HSEsol predicts that a (010) thin film of Mg2CuNiGe2 (t_film ≈ 12 Å, surface ∥ parent {001}_tet, In replacing the outermost Mg) has a work function of 4.44 eV.
GGA-PBEsol predicts that the (100) surface of Ag7Al (I4/mmm) (4.0 Å film) has a work function of 4.51 eV.
GGA-PBEsol gives the (100) surface of Ag3SiTe4 (I-42m) (15.4 Å film) a work function of 4.49 eV.
r²SCAN predicts that BaPt2Zn4(100) (#136) (d_slab = 7.9 Å) has a work function of 3.83 eV.
GGA-PBEsol gives the (0001) surface of Ni3Sn (P63/mmc) (4.2 Å film) a work function of 4.75 eV.
GGA-PBEsol predicts that Ba2GeBi2(010) (#12) (d_slab = 9.2 Å) (remark: doubtful) has a work function of 3.16 eV.
HSE06 predicts that Sc4Au3Ge(10-10) (#166) (d_slab = 5.5 Å) has a work function of 3.50 eV.
GGA-PBEsol gives Nb8W2Mo(001) (#12) (d_slab = 12.2 Å) a work function of 3.99 eV.
GGA-PBEsol gives the (111) surface of Sc6Si2C (Fm-3m) (5.0 Å film) a work function of 3.73 eV.
r²SCAN predicts that W4Mo3(001) (#12) (d_slab = 15.6 Å) has a work function of 4.04 eV.
GGA-PBEsol gives V3WAl2C2(11-20) (#156) (d_slab = 5.8 Å) a work function of 4.01 eV.
LDA predicts that the (10-10) surface of YRhIn (P-62m) (12.8 Å film) has a work function of 3.07 eV.
r²SCAN predicts that Mg8In3(100) (#12) (d_slab = 4.8 Å) has a work function of 3.68 eV.
GGA-PBEsol predicts that RbKAu2(010) (#38) (d_slab = 14.1 Å) has a work function of 2.52 eV.
r²SCAN predicts that La3N2S(11-20) (#164) (d_slab = 5.7 Å) has a work function of 2.09 eV.
GGA-PBEsol gives Sb substituting for Hf (next to 6 S) in a sheet of Hf2TiS5Se (25% Sb) a work function of 5.93 eV.
GGA-PBEsol predicts that ScAuSi(11-20) (#187) (d_slab = 4.2 Å) has a work function of 4.46 eV.
HSE06 gives Cu3Al4(11-20) (#160) (d_slab = 4.1 Å) (remark: doubtful: the cells may differ in a second way, such as a distortion that only some of them made, so their differences needn't come from the stated change) a work function of 4.48 eV.
PBEsol+SOC gives the (10-10) surface of FeIrGa (P-62m) (4.1 Å film) a work function of 4.87 eV.
HISS gives RuPtNiAl3(110) (#99) (d_slab = 4.3 Å) a work function of 4.77 eV.
r²SCAN predicts that Pt5Pd(110) (#123) (d_slab = 7.8 Å) has a work function of 5.54 eV.
SOGGA predicts that CaPt2(10-10) (#194) (d_slab = 4.6 Å) has a work function of 3.32 eV.
MS-PBEl predicts that the (100) surface of SrRhSn (P4/nmm) (9.0 Å film) has a work function of 2.97 eV.
r²SCAN predicts that a (110) thin film of Ba2Pt3 (thickness of about 7 Å, with substitution of the outermost Pt by Pd) has a work function of 2.90 eV.